compound  symmetry  case  functional  result
anticotunnite Li₂O(010) surface  -  6.2 Å slab  HSE12s  calculated smallest direct gap 3.938 eV
2H-WTe₂  -  atomically thin sheet, 1-layer  r2SCAN+rVV10  calculated smallest direct gap 1.164 eV
ordered Sr₀.₅Ca₀.₅AgAs(112̄0) surface  P3̄m1  6.7 Å slab  HISS  calculated smallest direct gap 0.675 eV
CaZnO₂(001) surface  Pnma  10.7 Å slab  r2SCAN+D3(BJ)-ATM  calculated smallest direct gap 2.436 eV
Sr₂ZnO₂I₂  I4/mmm  atomically thin sheet, 1-layer  HISS+SOC  calculated smallest direct gap 4.484 eV; hole mass (harmonic mean over directions) 0.454 m_e
ZrF₄  Ccce  -  EV93  calculated smallest direct gap 5.800 eV
InAl3As3Sb  P3m1  (11-20) surface, 8.3 Å film  HSE06  calculated smallest direct gap 2.038 eV
GeS₂(010) surface  Fdd2  20.7 Å slab  HISS  calculated smallest direct gap 3.265 eV